Computed values

Calculations on pseudomorphic Co on TiN(111), θ_O = 1 ML on the sites of the next N plane with rev-vdW-DF2 (remark: the same calculation in r2SCAN+rVV10 missed its lab check on wetting; an idealized termination) yield a per-atom energy of deposited monolayer 1 relative to the unstrained bulk metal (negative if the film wets the substrate) of 2.11 eV, a film growth energy per atom for monolayer 2, referenced to the relaxed bulk metal of -0.06 eV, a film growth energy per atom for monolayer 3, referenced to the relaxed bulk metal of 0.60 eV, a difference in surface energy between the 1 ML-covered and clean substrate, film atoms referenced to the bulk metal of 4.38 J/m2 and a monolayer binding energy per adatom, relative to atoms in vacuum, for the first ML (> 0 if bound) of 3.06 eV. With r²SCAN, we obtain for interstitial H (charge 0; as a hydroxyl; nearest metals Ga at 2.4 Å, Ga at 2.6 Å, In at 2.7 Å, In at 2.8 Å and Ga at 2.8 Å) in amorphous indium-gallium oxide (1:1 In:Ga) (remark: not checked against measurements; a learned potential made the glass; this form is never the stable one in HSE06) a standard deviation of the complete electron paramagnetic resonance line shape from hyperfine coupling to indium, gallium and hydrogen nuclei of 481.3 mT, a standard deviation of the complete electron paramagnetic resonance line shape from hyperfine coupling to all indium, gallium and hydrogen nuclei but the single largest contributor of 40.7 mT and a participation ratio (PR) of the spin density as a fraction of a roughly 180-atom cell of 0.030. Calculations on CH3/β-Mo2N(001) (mixed Mo/N termination) with detailed balance with unit sticking on r²SCAN+rVV10//rev-vdW-DF2 (remark: the same calculation in rev-vdW-DF2 missed its lab check on binding energies) yield a log10 of the rate constant for desorption in s⁻¹ at 200 °C of -6.1, a log10 of the rate constant for desorption in s⁻¹ at 300 °C of -2.2 and a log10 of the rate constant for desorption in s⁻¹ at 400 °C of 0.5. With ωB97M-V//ωB97X-D3(BJ), we obtain for the gas-phase dissociation PCl2(OtBu)⁺ → PCl(OtBu)⁺ + Cl (remark: not checked against measurements) a ΔE of dissociation at 0 K of 1.65 eV. With PBEsol on rescaled r²SCAN geometries, we obtain for an isolated [111] wire in vacuum, 1.49 nm in diameter, of nickel monoaluminide (NiAl) in Pm-3m, no. 221 (wire stoichiometry Al37Ni37, 74 atoms in the 1D unit cell, temperature 300 K, axial current flow) (remark: not checked against measurements) a ballistic conductance at E − E_F = -0.2 eV of 14.0 G₀, a ballistic conductance at E − E_F = -0.1 eV of 18.6 G₀, a ballistic conductance at E − E_F = +0.1 eV of 18.3 G₀ and a ballistic conductance at E − E_F = +0.2 eV of 16.0 G₀. Calculations on one Rh atom on free-standing monolayer 1H-MoTe2 with one Te vacancy in the upper face with rev-vdW-DF2 on r²SCAN+rVV10 geometries (remark: not checked against measurements; from below, a trap on the path costs more to leave) yield a crossing barrier from the upper face to the lower face, with the landed adatom as initial state of 2.60 eV and a through-sheet diffusion barrier from below, starting at the landing site of 0.37 eV. Calculations on F bound to the Sc vacancy in scandium trialuminide (Al3Sc) in Pm-3m, no. 221 (F neighboring 3 Al, incl. Sc vacancy formation, μ_F from F2(g), μ_Sc from pure Sc) with PBEsol on rescaled r²SCAN geometries (remark: not checked against measurements) yield an energy of solution ΔE_sol (ZPE not included) of -0.33 eV and an E_sol incl. r2SCAN ZPE of -0.31 eV. Calculations on an In atom (bonded to 4 O and 2 H; to 5 O without the defect; 2.05 Å from the defect) at an O vacancy holding two H (charge 0; as two H on metals; the missing O was bonded to 2 In and 1 Ga; nearest metals Ga at 1.8 Å, In at 2.1 Å, In at 2.4 Å, Ga at 3.4 Å and Zn at 3.5 Å) in amorphous 3:1:2 indium-gallium-zinc oxide with LAK on r²SCAN geometries (remark: such values missed their lab check, which had only other elements; a learned potential made the glass) yield a ¹¹⁵In NMR quadrupolar coupling parameter C_Q of 101 MHz. Calculations on a freestanding (010)-oriented ZrO2 thin film 7 cation layers thick, cut from the ferroelectric orthorhombic Pca2_1 phase (polar axis ∥ c, adsorbate-free) with HSE06 on r²SCAN+rVV10 geometries (remark: not checked against measurements; the k-mesh can miss a band edge) yield an electron affinity (EA) from the bulk conduction band minimum, higher-vacuum-level face of 2.93 eV and a χ (bulk CBM, lower-E_vac side) of 2.81 eV. With PBEsol on rescaled r²SCAN geometries, we obtain for a freestanding 1.17-nm-thick (001)-oriented thin film of molybdenum disilicide (MoSi2) in I4/mmm, no. 139 (9 atomic layers, Si termination top and bottom, bulk-truncated d_12(Si–Mo) = 1.29 Å, ordered O adatoms (9.7 nm⁻²) on the top face only, 300 K, I ∥ [010]) (remark: not checked against measurements; partly reconstructed from the ideal cut) a ballistic conductance per unit width of 3.80 G₀/nm, a Sharvin conductance per unit area of 0.251 ×10¹⁵ S/m², a ballistic conductance per area normalized to the bulk value of 2.14, a relative conductivity σ/σ_bulk (constant-τ approximation, same τ for both) of 1.51 and a ballistic conductance normalised by that of the bare film for the same transport direction of 0.994. With HSE06 on r²SCAN+rVV10 geometries, we obtain for B3-type GaN with cation-site occupancies of 25% Zn and 25% Zr (zero stress, one Ga24Zn12Zr12N48 special quasirandom structure (SQS)) (remark: not checked against measurements) an energy relative to the wurtzite phase of 45.9 meV per formula unit. With rev-vdW-DF2, we obtain for the reaction Pt(acac)* → Pt(CH3C(O)CHC(CH2)O)* + H* on Si-terminated PtSi(011) (axes b < a < c) (acac: acetylacetonate) (remark: the barrier may be too low, as DFT didn't follow the whole path) a stretched C-H bond length in the TS geometry (bond breaking) of 1.65 Å, an absolute value of the transition-state imaginary frequency, frozen slab of 879 cm-1, a net adsorbate charge at the transition state from Bader analysis of -1.74 e and a zero-point vibrational energy correction to the forward reaction barrier of -0.15 eV. With HSE06 on r²SCAN+rVV10 geometries, we obtain for h-BN-like Ga0.75Sc0.25N with 4.17% Lu substitution on the cation sublattice, layers constrained to be planar (zero stress, one Ga34Sc12Lu2N48 special quasirandom structure (SQS)) (remark: this method missed its lab check) a calculated energy band gap (counting any defect levels) of 2.7 eV. With r²SCAN, we obtain for an O atom (bonded to 2 In and 2 Zn; 3.59 Å from the defect) at interstitial H (charge +1; as a hydroxyl; nearest metals Zn at 2.3 Å, Zn at 2.6 Å, In at 2.6 Å, In at 2.6 Å and Ga at 2.8 Å) in amorphous 5:1:3 indium-gallium-zinc oxide (remark: such values missed their lab check; a learned potential made the glass) a NQCC C_Q for ¹⁷O of -2.26 MHz and a η (EFG) of 0.69. With r²SCAN, we obtain for diffusion of the C_O-V_O complex in bixbyite indium oxide in Ia-3, no. 206 (path: the lowest for long-range travel, charge 0) (remark: depends on the cell's size; a rival form or path lies close; not checked against measurements) a pressure derivative of the migration barrier, dE_m/dP of 1.7 Å^3, a lowest slope of migration energy vs. tensile biaxial strain in the (001) plane among hop orientations of -191 meV/%, a strain derivative of the migration barrier for biaxial strain in the (001) plane (tensile positive), maximum over orientations of 103 meV/%, a smallest signed change in migration barrier per unit tensile strain over all orientations, uniaxial stress along [110] of -91 meV/% and an upper limit over orientations of the slope of hopping barrier versus tensile strain, uniaxial loading along [110] of 64 meV/%. With GGA-PBEsol, we obtain for N on O's site in a stack of amorphous HfO2 between TiN(001) electrodes with 5.2 more O per nm² (d = 2.1 Å from the electrode's outermost plane, interface 1, 1 Hf + 1 Ti coordination, 8.6×10¹³ cm^-2) (remark: one site in one model) a number of electrons transferred from the defect to the electrode (Bader) of -0.08 and a net Bader charge of the N atom of -1.33 e. Calculations on the gas-phase reaction HfCpCl3 → HfCpCl2 + Cl with a collision-limit estimate on r²SCAN-D4//PBE0-D3(BJ) with Lindemann falloff (remark: not checked against measurements) yield a common logarithm of an upper bound to k in s⁻¹ at 300 °C, N2 bath gas at 100 Pa of -26.4. Calculations on the NH2⁻ + Ta(NH2)3 fragmentation channel in DEA to gaseous Ta(NH2)4 with ωB97M-V//ωB97X-D3(BJ) (remark: not checked against measurements) yield a 0 K thermochemical limit for the reaction of 3.30 eV. With HISS, we obtain for regular Zn–O bond near the interface between amorphous InGaZnO4 and amorphous HfO2 on top of it (0.4 Å into the amorphous HfO2 from interface 1, total charge 0, reaction: among the atoms of Zn-O + HF, a step that breaks Ga-O, Ga-O, Zn-O, Zn-O, O-H, Hf-O and Hf-O and forms Zn-O, O-H and Hf-O) (remark: one path at one site in one model; a more direct path may be much lower; more than one step, with one saddle converged; not checked against measurements) an apparent reaction barrier measured from the isolated neutral site and gaseous HF of 0.80 eV. Calculations on interfacial Pd in the Cu(111)/N-TaN(0001) coincidence interface (N-terminated TaN, WC structure type) (one solute atom per 0.66 nm², with TaN strained -0.6% and -0.6% to fit a 4:3 surface-cell match at 30° rotation) with GGA-PBEsol (remark: the same calculation in r2SCAN missed its lab check; an idealized interface, with no sites tried inside the TaN; the fracture surfaces are metastable) yield a Rice-Wang ΔW_sep per solute, solute retained on the cleaved Cu surface (< 0 embrittling) of -0.11 eV. With r²SCAN+rVV10, we obtain for P42/nmc tetragonal ZrO2 containing 12.5% yttrium and 12.5% tantalum on the metal sites (zero stress, one Zr24Y4Ta4O64 special quasirandom structure (SQS)) an ECN(Y) of 7.8, a mean bond distance of Y to its bonded neighbours of 2.314 Å, an ECN(Zr) of 6.8, a mean bond distance of Zr to its bonded neighbours of 2.157 Å, an ECN(Ta) of 4.8 and a mean bond distance of Ta to its bonded neighbours of 1.948 Å. Calculations on interstitial nitrogen diffusion in baddeleyite-type hafnium oxide (path: the lowest for long-range travel within one plane, charge +3) with HSE (remark: not checked against measurements) yield a ΔP_min, lowest principal value of the transition-state elastic dipole tensor less the orientational average of the ground-state one (P > 0 for expansion) of 1.4 eV, an intermediate principal value of the saddle-point elastic dipole tensor relative to the orientation-averaged ground state (positive = expansive) of 5.4 eV and a largest eigenvalue of ΔP_ij = P_ij(saddle) − ⟨P_ij(ground state)⟩ averaged over orientations (positive for lattice expansion) of 14.7 eV. With harmonic transition-state theory on r²SCAN+rVV10//rev-vdW-DF2, we obtain for the reaction Zn(N(CH3)2)(C2H5)* → Zn(N(CH3)2)* + C2H5* on W(110) (remark: the same calculation in rev-vdW-DF2 missed its lab check on barriers) a base-10 logarithm of the forward reaction rate constant in s⁻¹ at 200 °C of 8.3, a base-10 logarithm of the forward reaction rate constant in s⁻¹ at 300 °C of 8.8, a base-10 logarithm of the forward reaction rate constant in s⁻¹ at 400 °C of 9.2, a log10 of the reverse rate coefficient in s⁻¹ per surface site at 300 °C, for unit coverages of the reacting species of 2.4 and a log10 of the reaction probability per incident gas molecule at 300 °C of 0.0. With PBEsol (partly with r²SCAN force constants) + T-matrix, we obtain for Li_In in cubic indium phosphide in F-43m, no. 216 (q = -2) (remark: not checked against measurements; the defect's scattering is probably a little low; a weak resonance can come from the cell's size; the change in the bonds probably reaches beyond the atoms calculated) a resonance frequency for phonon scattering of 2.8 THz.